Computed values

| crystal | symmetry | case | functional | result |
|---|---|---|---|---|
| calcium magnesium nitride | P-3m1, No. 164 | - | r2SCAN | lattice thermal conductivity in its best direction at 300 K by the Boltzmann equation in r2SCAN 16.31 W/(m K) |
| Cu2Ga2Te3Se | C2, No. 5 | - | r2SCAN+rVV10 | lattice thermal conductivity in its best direction at 300 K by the Boltzmann equation in r2SCAN 10.29 W/(m K) |
| BiSc(BO3)2 | R-3, No. 148 | - | r2SCAN+rVV10 | lattice thermal conductivity in its best direction at 300 K by the Boltzmann equation in r2SCAN 5.26 W/(m K) |
| zircon-type scandium orthoarsenate | - | - | r2SCAN | lattice thermal conductivity in its best direction at 300 K by the Boltzmann equation in r2SCAN 11.92 W/(m K) |
| chalcopyrite MgSnP2 | - | - | r2SCAN | lattice thermal conductivity in its best direction at 300 K by the Boltzmann equation in r2SCAN 21.49 W/(m K) |
| Zn3SeS2 | Cc, No. 9 | - | r2SCAN | lattice thermal conductivity in its best direction at 300 K by the Boltzmann equation in r2SCAN 19.31 W/(m K); rise in the lattice thermal conductivity in r2SCAN at 300 K with one isotope of each element 5.1 % |
| SrMgCl4 | P2/c, No. 13 | temperature: 300 | r2SCAN | lattice thermal conductivity in its best direction at 300 K by the Boltzmann equation in r2SCAN 1.11 W/(m K); mean lattice thermal conductivity with one isotope of each element at 300 K by the Boltzmann equation in r2SCAN 0.92 W/(m K); share of the heat-carrying phonons' scattering that is by four-phonon collisions at 300 K by the Boltzmann equation in r2SCAN 16.0 %; free path beyond which half of the heat is carried at 300 K by the Boltzmann equation in r2SCAN 4.2 nm; lattice thermal conductivity along a at 300 K by the Boltzmann equation in r2SCAN 0.89 W/(m K); lattice thermal conductivity along b at 300 K by the Boltzmann equation in r2SCAN 0.78 W/(m K) |
| dimagnesium silicide | Fm-3m, No. 225 | - | r2SCAN | lattice thermal conductivity in its best direction at 300 K by the Boltzmann equation in r2SCAN 12.44 W/(m K); rise in the lattice thermal conductivity in r2SCAN at 300 K with one isotope of each element 8.7 % |
| ScAlCO | R-3m, No. 166 | temperature: 300, grain: 20 | r2SCAN | lattice thermal conductivity in its best direction at 300 K by the Boltzmann equation in r2SCAN 17.48 W/(m K); mean lattice thermal conductivity with one isotope of each element at 300 K by the Boltzmann equation in r2SCAN 17.29 W/(m K); share of the heat-carrying phonons' scattering that is by four-phonon collisions at 300 K by the Boltzmann equation in r2SCAN 4.9 %; free path beyond which half of the heat is carried at 300 K by the Boltzmann equation in r2SCAN 73.7 nm; lattice thermal conductivity along a at 300 K by the Boltzmann equation in r2SCAN 17.48 W/(m K); lattice thermal conductivity along b at 300 K by the Boltzmann equation in r2SCAN 17.48 W/(m K) |
| delta′-strontium metasilicate | - | - | r2SCAN | lattice thermal conductivity in its best direction at 300 K by the Boltzmann equation in r2SCAN 2.47 W/(m K) |
| Zn3In2Te6 | R3, No. 146 | - | r2SCAN | lattice thermal conductivity in its best direction at 300 K by the Boltzmann equation in r2SCAN 3.05 W/(m K) |
| Hg2SnSe4 | I-4, No. 82 | - | r2SCAN+rVV10 | lattice thermal conductivity in its best direction at 300 K by the Boltzmann equation in r2SCAN 1.07 W/(m K) |